SrVCoP2 (space group I-4m2) was studied in r2SCAN, where its log moment slope with log volume equals 1.39 and its hydrostatic bulk modulus equals 79.5 GPa.

Within r2SCAN, LaCoZnGa2 (space group P4/mmm) is found to have a log moment slope with log volume of 2.68 and a hydrostatic bulk modulus of 87.8 GPa.

Ag3O4 (space group P21/c) was studied in r2SCAN, where its log moment slope with log volume equals -2.12 and its hydrostatic bulk modulus equals 71.3 GPa.

Within r2SCAN+U, olivine NiPO4 is found to have a log moment slope with log volume of 1.67 and a hydrostatic bulk modulus of 66.5 GPa.

Within r2SCAN, Nb2MnAl3 (space group P63/mmc) is found to have a log moment slope with log volume of 1.01 and a hydrostatic bulk modulus of 147 GPa.

Within r2SCAN, Sr2CoZnN (space group P4/mmm) is found to have a log moment slope with log volume of 1.28 and a hydrostatic bulk modulus of 56.0 GPa.

MnFe2Ga3 (space group Cmmm) was studied in r2SCAN, where its log moment slope with log volume equals 0.71 and its hydrostatic bulk modulus equals 127 GPa.

Within r2SCAN, Ti2IrIn (space group P4/mmm) is found to have a log moment slope with log volume of 1.44 and a hydrostatic bulk modulus of 140 GPa.

Sc3Mg2Al (space group P4/mmm) was studied in r2SCAN, where its log moment slope with log volume equals 0.59 and its hydrostatic bulk modulus equals 59.1 GPa.

Ta6VPd (space group I4/mmm) was studied in r2SCAN, where its log moment slope with log volume equals 10.2 and its hydrostatic bulk modulus equals 197 GPa.

Ba12Pd6Sn (space group Im-3) was studied in r2SCAN, where its log moment slope with log volume equals 0.29 and its hydrostatic bulk modulus equals 18.5 GPa.

Within r2SCAN, LaMn2Si3 (space group Cmcm) is found to have a log moment slope with log volume of 1.84 and a hydrostatic bulk modulus of 104 GPa.

Cr2AsN (space group Pmmn) was studied in r2SCAN, where its log moment slope with log volume equals 0.95 and its hydrostatic bulk modulus equals 150 GPa.

Within r2SCAN, V5MoFe4 (space group P4/mmm) is found to have a log moment slope with log volume of 2.58 and a hydrostatic bulk modulus of 136 GPa.

Within r2SCAN, ErNi4Au (space group F-43m) (remark: 4f moments left out) is found to have a log moment slope with log volume of 2.22 and a hydrostatic bulk modulus of 165 GPa.

Within r2SCAN, YCoIr2Ga4 (space group R-3m) is found to have a log moment slope with log volume of 1.97 and a hydrostatic bulk modulus of 127 GPa.

Cu2CrTe4 (space group I-42m) was studied in r2SCAN+rVV10, where its log moment slope with log volume equals 0.08 and its hydrostatic bulk modulus equals 26.4 GPa.

LuNi5 (space group P6/mmm) was studied in r2SCAN, where its log moment slope with log volume equals 1.25 and its hydrostatic bulk modulus equals 172 GPa.

Within r2SCAN, Ta5Se8 (space group C2/m) is found to have a log moment slope with log volume of 0.98 and a hydrostatic bulk modulus of 79.9 GPa.

FeAuSb4 (space group P2/m) was studied in r2SCAN, where its log moment slope with log volume equals 2.66 and its hydrostatic bulk modulus equals 74.5 GPa.

Cu2Fe3P6TeO24 (space group P1) was studied in r2SCAN+U, where its log moment slope with log volume equals 0.02 and its hydrostatic bulk modulus equals 72.4 GPa.

Within r2SCAN, Ca2MgIr2 (space group Immm) is found to have a log moment slope with log volume of 4.16 and a hydrostatic bulk modulus of 77.6 GPa.

Within r2SCAN, Ti2Cr3Fe (space group R-3m) is found to have a log moment slope with log volume of 6.03 and a hydrostatic bulk modulus of 130 GPa.

Within r2SCAN, SrVRuAs2 (space group I-4m2) is found to have a log moment slope with log volume of 2.24 and a hydrostatic bulk modulus of 76.6 GPa.